Compound; Space group; System; Method; Remark; Result
homogeneous gas reaction in which MoCl4 and Zn(C2H5)2 swap ligands to yield Mo(C2H5)Cl3 and Zn(C2H5)Cl; -; -; ωB97X-D3(BJ); -; "distance between the Mo and Cl atoms of the reacting bond in the first reactant 2.22 Å; MBO of the reacting Mo–Cl bond in reactant 1 1.12; Mo Hirshfeld charge (first reactant) 0.61 e; second reactant's reacting Zn–C bond length 1.96 Å; BO_Mayer(Zn–C) of the reacting bond in reactant 2 0.97; zinc partial charge in reactant 2 (Hirshfeld scheme) 0.48 e"
hexagonal GaN (gallium mononitride); #186; substitutional Si on the Ga site at the (0001) extrinsic stacking fault, charge state +1; PBEsol on r2SCAN geometries; not checked against measurements; "dopant segregation energy at the site closest to the fault plane, taken from the side of the polar fault with the lower dopant energy, negative values meaning segregation is favored 0.095 eV; dopant segregation energy at the most favorable site near the fault, taken from the side of the polar fault with the lower dopant energy, negative values meaning segregation is favored 0.011 eV"
4H-carborundum; -; nitrogen–vacancy defect pair (NC–VC), 4H polytype, charge 0, spin 1/2, on the hexagonal site of C and the quasi-cubic site of C, about Cs symmetry, nucleus: Si with 2 C at 2.01 Å and 3 Si at 2.37 to 2.63 Å, 2.63 Å from the atom with the most spin; r2SCAN on HSE06 geometries; the isotropic part lacks core polarization; "A_iso(²⁹Si) 78.2 MHz; anisotropic part b of the silicon-29 hyperfine interaction (where A∥ = a + 2b) -8.90 MHz"
amorphous In-Ga-Zn oxide (In:Ga:Zn = 3:1:1); -; "In atom (bonded to 5 O; 3.89 Å from the defect) at an O vacancy (charge 0; the missing O was bonded to 2 In and 1 Ga; nearest metals Ga at 1.6 Å, In at 1.9 Å, In at 2.6 Å, In at 3.5 Å and In at 3.7 Å)"; r2SCAN; "such values missed their lab check, which had only other elements; a learned potential made the glass; it may ionize in a larger cell"; "nuclear quadrupole interaction constant C_Q(¹¹⁵In) 136 MHz; η_Q 0.71"
gas-phase ion-pair formation e⁻ + GaMe(NCO) → Ga(NCO)⁻ + CH3⁺ + e⁻; -; -; PBE0-D3(BJ)//ωB97X-D3(BJ); not checked against measurements; thermochemical onset at 0 K 10.57 eV
InGaZnO4 (R3m) with B on 25% of the In sites (3.1×10²¹ cm⁻³); -; crystal with Ga and Zn in separate layers, periodic array of neutral dopants, at the undoped r2SCAN lattice, site symmetry m, no spin-orbit coupling; r2SCAN; "not checked against measurements; the host is distorted throughout the cell"; number of itinerant carriers in the host bands per dopant 0.00
CH2C(OH)CHCO(ads) on Ru(0001); -; -; RPBE//rev-vdW-DF2; the same calculation in rev-vdW-DF2 missed its lab check on binding energies; "harmonic-oscillator adsorption free energy at 10 Pa, 200 °C -0.21 eV; harmonic-oscillator adsorption free energy at 10 Pa, 300 °C 0.11 eV; harmonic-oscillator adsorption free energy at 10 Pa, 400 °C 0.43 eV"
amorphous In-Ga-Zn oxide (In:Ga:Zn = 3:1:2); -; O atom (bonded to 1 In and 2 Zn at 1.89 to 2.04 Å), defect-free, quenched sample 1; r2SCAN; "such values missed their lab check; a learned potential made the glass"; "¹⁷O quadrupolar coupling constant C_Q 4.22 MHz; η_Q 0.89"
the aqueous cleavage of the Si-Ge bond of Si(OSiH3)2(GeH3)-GeH3 (a cluster model of SiGe under its native oxide) by HF; -; 3 further explicit waters, etchant at 1 mol/L, associative path; PBE0-D3(BJ)/SMD//B3LYP-D4; this method missed its lab check; "ΔG(separated reactants → reactant complex) at 25 °C 29.2 kJ/mol; relative Gibbs free energy of TS1 (Si-F bond forming and 2 H transfers, 25 °C, separated reactants set to zero) 52.7 kJ/mol; ΔG of the first intermediate (adduct) vs. separated reactants at 25 °C 49.1 kJ/mol; Gibbs energy of the Si–Ge cleavage transition state (TS2) at 25 °C measured from the reactants at infinite separation 68.0 kJ/mol; second-intermediate free energy referenced to the free reactants (bond broken, entering group bonded to the centre, 25 °C) 40.1 kJ/mol; free energy of the product complex with respect to the isolated reactants at 25 °C -63.8 kJ/mol"
orthorhombic Si2ON2 (disilicon dinitride oxide); #36; boron-for-oxygen substitution (BO); r2SCAN with HSE06 band edges; "an unsure finite-size correction; the host's gap may be too narrow"; "E(3+/+) - E_VBM 0.99 eV; E_CBM - E(3+/+) 5.62 eV"
Rh lattice-matched in-plane to an Pt(100) substrate; -; 2 ML film; r2SCAN+rVV10; -; "work function 4.99 eV; shortest bond from the contact layer to a substrate Pt atom 2.74 Å; Bader partial charge per atom in the first layer 0.17 e; top-layer spin magnetic moment per atom (Hirshfeld, absolute value) 0.74 Bohr magnetons; d-band center of the top layer relative to the Fermi level -1.75 eV"
amorphous SiO2 with 4.1 OH per nm²; -; band of the O-H stretch of OH bonded to Si (one mode per cell) at the reacting site after the step O-H* + O-Hf(NEtMe)3* → (O)2Hf(NEtMe)2* + HNEtMe (earlier: Hf(NEtMe)4 binds at O-H and loses NEtMe as HNEtMe), 1.5 nm² cell; r2SCAN+rVV10; "such values missed their lab check in r2SCAN+rVV10; one small patch, and a learned potential made the glass; the product may have lower forms"; "wave number (harmonic) 3761 1/cm; anharmonic vibrational frequency in the Morse approximation 3571 1/cm; harmonic vibrational frequency upon H-to-D isotopic substitution 2738 1/cm"
bulk Ge (Fd-3m) containing C_Ge defects at a site fraction of 1.56% (6.8×10²⁰ cm⁻³); -; neutral dopants in a periodic supercell, undoped r2SCAN lattice parameters, without SOC, CBM taken at L; HSE06 on r2SCAN geometries; "this method missed its lab check; other states lie between the host-like edges; the band edge that is followed isn't the host's outermost in this method"; calculated doping-induced band gap change between the host-like band edges -0.068 eV
Hf-substituted anatase TiO2 (1 Hf on Ti sites per 8 formula units); -; (001) film at +2% biaxial strain, space group P2, the ideal anatase cell's axes a ≤ b; r2SCAN+rVV10; not checked against measurements; "a-axis lattice constant 3.876 Å; length of lattice vector b 3.876 Å; lattice parameter c 9.421 Å; V/Z 35.38 Å³; max. cell-angle deviation from 90° 0.2 deg"
w-GaN:Lu with Lu at 8.33% of cation sites; -; Ga44Lu4N48 SQS (one configuration), (0001) film strained biaxially by 0%, homogeneous +P to -P or reverse switching through the layered hexagonal structure; r2SCAN+rVV10; not checked against measurements; "ferroelectric switching barrier 515.0 meV per formula unit; energy of the switched state relative to the initial state, with the dopant sites unchanged 0.1 meV per formula unit; switched charge density along c divided by two (P_s) 128.7 μC cm⁻²"
gas-phase reaction HfFCl3 → HfFCl2 + Cl; -; -; r2SCAN-D4//PBE0-D3(BJ); not checked against measurements; enthalpy of bond dissociation at 298 K 507.1 kJ/mol